At the r2SCAN meta-GGA level, CeNi2P2 (I4/mmm) (+0.8% biaxial strain in the (100) plane) (remark: doubtful: the average over energy may be far from the value at the Fermi level itself, and can even change the other way) shows a DOS near EF (about ±0.2 eV) of 0.965 states/eV per atom.